Simulation summary

crystal; space group; functional; net magnetization [μB/atom]
Ca1 F5 Ti1; C2/c; DFT-LDA; 0.14
Mn1 O6 Sn2 Zn1; R3; HSE; 0.50